Computed values

At the r2SCAN meta-GGA level, Ir3S4 (C2/m) shows a bulk modulus B of 185 GPa.

According to r2SCAN meta-GGA, ordered Hf₀.₇₅Zr₀.₂₅Co (R-3m, no. 166) has a magnetisation μ_0M of 0.35 T and a spin polarization at the Fermi level of 57 %.

According to r2SCAN+rVV10 shifted to the HSE06 gap, Cd₄SiSe₆ (Cc, no. 9) has a refractive index n (λ → ∞) of 2.54, an ε_inf of 6.46, an index of refraction at 589 nm of 2.83, an optical anisotropy Δn in the long-wavelength limit of 0.027, a birefringence Δn at 589 nm of 0.050 and an energy at which direct absorption first reaches 1 per micrometre of 2.00 eV.

At the HSE06 hybrid DFT level, ordered RuI₂.₅Cl₀.₅ (Amm2, no. 38) shows a calculated E_gap of 0.80 eV.